Q: What does PBEsol ΔSCF on HSE06 geometries give for an Al atom (bonded to 1 H at 1.71 Å and 5 O at 1.82 to 1.92 Å; bonded to the added H; 0.1 Å into the amorphous Al2O3 from the interface) at interstitial H (charge -1; 0.3 Å into the amorphous ZrO2 from the interface) in a stack of amorphous ZrO<sub>2</sub> film on amorphous Al<sub>2</sub>O<sub>3</sub> (remark: atoms' shifts narrowly missed their lab check; one small model of the interface; the frozen core made Al's shifts 12% off in test molecules)?
A: The core-level Al 2p binding-energy shift (relative to the mean line inside the amorphous Al2O3 without the defect) is -1.33 eV, the initial-state part of the Al 2p shift (relative to the mean line inside the amorphous Al2O3 without the defect) is -0.82 eV and the final-state (screening) part of the Al 2p shift (relative to the mean line inside the amorphous Al2O3 without the defect) is -0.51 eV.

Q: What does PBEsol ΔSCF on HSE06 geometries give for an Al atom (bonded to 4 O at 1.69 to 1.83 Å; 5.2 Å into the amorphous Al2O3 from the interface) in a stack of amorphous HfO<sub>2</sub> film on amorphous Al<sub>2</sub>O<sub>3</sub> (remark: atoms' shifts narrowly missed their lab check; one small model of the interface; the frozen core made Al's shifts 12% off in test molecules)?
A: The core-level Al 2p binding-energy shift (relative to the mean line inside the amorphous Al2O3) is 0.24 eV, the initial-state part of the Al 2p shift (relative to the mean line inside the amorphous Al2O3) is 0.23 eV and the final-state (screening) part of the Al 2p shift (relative to the mean line inside the amorphous Al2O3) is 0.01 eV.

Task: estimate the HSE06 ΔSCF result for an Al atom (bonded to 5 O at 1.79 to 1.98 Å; 7.0 Å into the amorphous Al2O3 from the interface) in a stack of Si(001)–Al<sub>2</sub>O<sub>3</sub> interface (remark: atoms' shifts narrowly missed their lab check; one small model of the interface; the frozen core made Al's shifts 12% off in test molecules).
Answer: core-level Al 2p binding-energy shift (relative to the mean line inside the amorphous Al2O3) 0.43 eV

Q: What does HSE06 ΔSCF on r²SCAN geometries give for a Ge<sub>Al</sub>-Cl<sub>O</sub> pair in alpha-Al<sub>2</sub>O<sub>3</sub> in R-3c (charge 0, atom: Al with 5 O at 1.79 to 2.01 Å and 1 Cl at 2.13 Å, 2.1 Å from the defect) (remark: such values missed their lab check, which had only other elements)?
A: The core-level Al 2p binding-energy shift (relative to the perfect crystal) is 0.01 eV.

Task: estimate the r²SCAN ΔSCF result for an Al atom (bonded to 4 O at 1.73 to 1.80 Å; 2.7 Å into the amorphous Al2O3 from the electrode's outer plane) in a stack of TiN(001)/a-Al<sub>2</sub>O<sub>3</sub>/TiN(001) stack (remark: atoms' shifts narrowly missed their lab check; one small model of the interface; the stack has a lower, rebuilt form; the shift's zero is unsure by a few tenths of an eV; the frozen core made Al's shifts 12% off in test molecules).
Answer: core-level Al 2p binding-energy shift (relative to the mean line 3 to 5.5 Å from the metal in the amorphous Al2O3) -0.85 eV

Task: estimate the HSE06 ΔSCF on r²SCAN geometries result for Al on Si's site next to interstitial H in diamond cubic Si in Fd-3m (charge 0, atom: Al with 1 H at 1.70 Å and 4 Si at 2.38 to 3.07 Å, part of the defect) (remark: such values missed their lab check, which had only other elements; one k-point can split like atoms by about 0.3 eV).
Answer: core-level Al 2p binding-energy shift (relative to Al on Si's site at charge -1) 1.15 eV

Task: estimate the HSE06 ΔSCF result for an Al atom (bonded to 2 N at 1.79 to 1.85 Å and 3 O at 1.82 to 1.99 Å; 1.3 Å into the amorphous Al2O3 from the interface) in a stack of amorphous Al<sub>2</sub>O<sub>3</sub> film on amorphous Si<sub>3</sub>N<sub>4</sub> (remark: atoms' shifts narrowly missed their lab check; one small model of the interface; the frozen core made Al's shifts 12% off in test molecules).
Answer: core-level Al 2p binding-energy shift (relative to the mean line inside the amorphous Al2O3) -0.88 eV

Q: What does r²SCAN ΔSCF on HSE06 geometries give for an Al atom (bonded to 4 O at 1.70 to 1.85 Å; 2.9 Å from the defect's centre; 3.1 Å into the amorphous Al2O3 from the interface) at an O vacancy with added H (charge +3; 1.9 Å into the amorphous Al2O3 from the interface) in a stack of amorphous Al<sub>2</sub>O<sub>3</sub> film on amorphous SiO<sub>2</sub> (remark: atoms' shifts narrowly missed their lab check; one small model of the interface; includes a wider rearrangement of the stack; atoms move off their sites; the passivant doesn't stay bonded at the defect; the frozen core made Al's shifts 12% off in test molecules)?
A: The core-level Al 2p binding-energy shift (relative to the mean line inside the amorphous Al2O3 without the defect) is 0.90 eV.

Q: What does r²SCAN ΔSCF on HSE06 geometries give for an Al atom (bonded to 4 As at 2.48 Å; 6.6 Å into the In0.5Al0.5As from the interface) in a stack of fully strained In<sub>0.5</sub>Al<sub>0.5</sub>As on (001) In<sub>0.5</sub>Ga<sub>0.5</sub>As (remark: atoms' shifts narrowly missed their lab check; one small model of the interface; the alloy is an ordered stand-in; the frozen core made Al's shifts 12% off in test molecules)?
A: The core-level Al 2p binding-energy shift (relative to the mean line inside the In0.5Al0.5As) is 0.00 eV.

Task: estimate the PBEsol ΔSCF on HSE06 geometries result for an Al atom (bonded to 1 H at 1.69 Å and 4 O at 1.84 to 1.92 Å; bonded to the added H; 3.6 Å into the amorphous Al2O3 from the interface) at interstitial H (charge -1; 2.3 Å into the amorphous Al2O3 from the interface) in a stack of o-Hf<sub>0.5</sub>Zr<sub>0.5</sub>O<sub>2</sub>(100)/a-Al<sub>2</sub>O<sub>3</sub> heterostructure (remark: atoms' shifts narrowly missed their lab check; one small model of the interface; the alloy is an ordered stand-in; includes a wider rearrangement of the stack; atoms move off their sites; the frozen core made Al's shifts 12% off in test molecules).
Answer: core-level Al 2p binding-energy shift (relative to the mean line inside the amorphous Al2O3 without the defect) -0.52 eV, initial-state part of the Al 2p shift (relative to the mean line inside the amorphous Al2O3 without the defect) -0.27 eV and final-state (screening) part of the Al 2p shift (relative to the mean line inside the amorphous Al2O3 without the defect) -0.25 eV

Q: What does r²SCAN ΔSCF on HSE06 geometries give for an Al atom (bonded to 4 N at 1.85 to 2.13 Å; 2.0 Å from the defect's centre; 0.7 Å into the Al0.25Ga0.75N from the interface at the Ga face (0001) of GaN) at interstitial H (charge +1; 2.7 Å into the Al0.25Ga0.75N from the interface at the Ga face (0001) of GaN) in a stack of fully strained Al<sub>0.25</sub>Ga<sub>0.75</sub>N on (0001) GaN (remark: atoms' shifts narrowly missed their lab check; one small model of the interface; the alloy is an ordered stand-in; the frozen core made Al's shifts 12% off in test molecules)?
A: The core-level Al 2p binding-energy shift (relative to the same atom without the defect) is 0.93 eV.

Q: What does r²SCAN ΔSCF on HSE06 geometries give for an Al atom (bonded to 5 O at 1.80 to 2.10 Å; 4.1 Å from the defect's centre; 3.1 Å into the amorphous Al2O3 from the interface) at an O vacancy with added 2 H (charge +4; 0.3 Å into the amorphous InGaZn4O7 from the interface) in a stack of amorphous Al<sub>2</sub>O<sub>3</sub> film on amorphous InGaZn<sub>4</sub>O<sub>7</sub> (remark: atoms' shifts narrowly missed their lab check; one small model of the interface; includes a wider rearrangement of the stack; atoms move off their sites; the passivant doesn't stay bonded at the defect; the frozen core made Al's shifts 12% off in test molecules)?
A: The core-level Al 2p binding-energy shift (relative to the mean line inside the amorphous Al2O3 without the defect) is 1.96 eV.

Q: What does HSE06 ΔSCF on r²SCAN geometries give for a F<sub>O</sub>-Al<sub>Hf</sub> pair in HfZrO<sub>4</sub> in Pc (polar orthorhombic phase, Hf and Zr in alternate (001) planes, charge 0, on the O site with 2 Hf at 2.04 to 2.13 Å and 1 Zr at 2.17 Å, atom: Al with 5 O at 1.89 to 1.98 Å and 1 F at 1.99 Å, part of the defect) (remark: such values missed their lab check, which had only other elements)?
A: The core-level Al 2p binding-energy shift (relative to Al on Hf's site at charge -1) is 0.32 eV.

Q: What does HSE06 ΔSCF give for an Al atom (bonded to 4 O at 1.74 to 1.83 Å; 3.4 Å from the defect's centre; 1.9 Å into the amorphous Al2O3 from the interface at the N face (000-1) of Al0.25Ga0.75N) at an O vacancy (charge +2; 2.9 Å into the amorphous Al2O3 from the interface at the N face (000-1) of Al0.25Ga0.75N) in a stack of Al<sub>2</sub>O<sub>3</sub>/Al<sub>0.25</sub>Ga<sub>0.75</sub>N(0001) (remark: atoms' shifts narrowly missed their lab check; one small model of the interface; the glass has partly ordered; includes a wider rearrangement of the stack; atoms move off their sites; the frozen core made Al's shifts 12% off in test molecules; includes this model's interface dipole)?
A: The core-level Al 2p binding-energy shift (relative to the mean line inside the Al0.25Ga0.75N without the defect) is 2.88 eV.

Task: estimate the r²SCAN ΔSCF result for an Al atom (bonded to 5 O at 1.79 to 2.05 Å; 5.5 Å into the amorphous Al2O3 from the electrode's outer plane) in a stack of a-Al<sub>2</sub>O<sub>3</sub> between tungsten (110) contacts (remark: atoms' shifts narrowly missed their lab check; one small model of the interface; the stack has a lower, rebuilt form; the shift's zero is unsure by a few tenths of an eV; the frozen core made Al's shifts 12% off in test molecules).
Answer: core-level Al 2p binding-energy shift (relative to the mean line 3 to 5.5 Å from the metal in the amorphous Al2O3) 0.55 eV

Task: estimate the PBEsol ΔSCF on HSE06 geometries result for an Al atom (bonded to 4 O at 1.75 to 1.77 Å; 1.9 Å into the amorphous Al2O3 from the interface) in a stack of Al<sub>2</sub>O<sub>3</sub> on InAs(001) with In termination (remark: atoms' shifts narrowly missed their lab check; one small model of the interface; the frozen core made Al's shifts 12% off in test molecules).
Answer: core-level Al 2p binding-energy shift (relative to the mean line inside the amorphous Al2O3) -0.70 eV, initial-state part of the Al 2p shift (relative to the mean line inside the amorphous Al2O3) -0.49 eV and final-state (screening) part of the Al 2p shift (relative to the mean line inside the amorphous Al2O3) -0.21 eV

Task: estimate the HSE06 ΔSCF result for an Al atom (bonded to 6 O at 1.84 to 2.03 Å; 6.1 Å into the amorphous Al2O3 from the interface) in a stack of Al<sub>2</sub>O<sub>3</sub> on GaAs(001) with As termination (remark: atoms' shifts narrowly missed their lab check; one small model of the interface; the frozen core made Al's shifts 12% off in test molecules).
Answer: core-level Al 2p binding-energy shift (relative to the mean line inside the amorphous Al2O3) -0.04 eV

Q: What does LAK ΔSCF on r²SCAN geometries give for an Al atom (bonded to 1 O at 1.83 Å and 8 Ti at 2.67 to 3.16 Å; bonded to the added O; 4.1 Å into the electrode from the electrode's outer plane) at interstitial O (4.1 Å into the electrode from the electrode's outer plane) in a stack of monoclinic HfO2(001) between Ti3AlC(001) electrodes (remark: atoms' shifts narrowly missed their lab check; one small model of the interface; the stack's own moments are left out; the frozen core made Al's shifts 12% off in test molecules)?
A: The core-level Al 2p binding-energy shift (relative to the mean line inside the electrode without the defect) is 0.46 eV.

Q: What does r²SCAN ΔSCF give for Al on Ga's site next to Sn on In's site in InGaZnO4 in P2/m (Ga and Zn ordered in rows, charge +1, on the In site with 6 O at 2.17 to 2.23 Å, atom: Al with 5 O at 1.80 to 2.05 Å, part of the defect) (remark: such values missed their lab check, which had only other elements)?
A: The core-level Al 2p binding-energy shift (relative to Al on Ga's site at charge 0) is 0.32 eV, the initial-state part of the Al 2p shift (relative to Al on Ga's site at charge 0) is 0.31 eV and the final-state (screening) part of the Al 2p shift (relative to Al on Ga's site at charge 0) is 0.01 eV.

Task: estimate the HSE06 ΔSCF on r²SCAN geometries result for Al on Sn's site next to a vacancy of O in rutile SnO2 in P42/mnm (charge +1, atom: Al with 5 O at 1.77 to 1.92 Å, part of the defect) (remark: such values missed their lab check, which had only other elements).
Answer: core-level Al 2p binding-energy shift (relative to Al on Sn's site at charge -1) 0.63 eV

Q: What does HSE06 ΔSCF on r²SCAN geometries give for a H<sub>i</sub>-C<sub>N</sub> pair in w-AlN (charge 0, atom: Al with 3 N at 1.89 to 1.90 Å and 1 C at 1.94 Å, 1.9 Å from the defect) (remark: such values missed their lab check, which had only other elements)?
A: The core-level Al 2p binding-energy shift (relative to the perfect crystal) is 0.11 eV.

Q: What does HSE06 ΔSCF give for an Al atom (bonded to 5 O at 1.81 to 1.94 Å; 5.9 Å into the amorphous Al2O3 from the interface at the C face (000-1) of 4H-SiC) in a stack of Al2O3 on 4H-SiC(0001) (remark: atoms' shifts narrowly missed their lab check; one small model of the interface; the frozen core made Al's shifts 12% off in test molecules)?
A: The core-level Al 2p binding-energy shift (relative to the mean line inside the amorphous Al2O3) is -0.01 eV.

Q: What does HSE06 ΔSCF give for an Al atom (bonded to 4 N at 1.90 to 1.91 Å; 1.0 Å into the Al0.5Ga0.5N from the interface at the N face (000-1) of GaN) in a stack of fully strained Al<sub>0.5</sub>Ga<sub>0.5</sub>N on (0001) GaN (remark: atoms' shifts narrowly missed their lab check; one small model of the interface; the alloy is an ordered stand-in; the frozen core made Al's shifts 12% off in test molecules)?
A: The core-level Al 2p binding-energy shift (relative to the mean line inside the Al0.5Ga0.5N) is -0.10 eV.

Task: estimate the PBEsol ΔSCF on r²SCAN geometries result for a F<sub>i</sub>-Al<sub>Zr</sub> pair in monoclinic ZrO<sub>2</sub> in P2<sub>1</sub>/c (charge -2, on the O site with 3 Zr at 2.05 to 2.16 Å, atom: Al with 5 O at 1.83 to 2.14 Å, part of the defect) (remark: such values missed their lab check, which had only other elements).
Answer: core-level Al 2p binding-energy shift (relative to Al on Zr's site at charge -1) -0.16 eV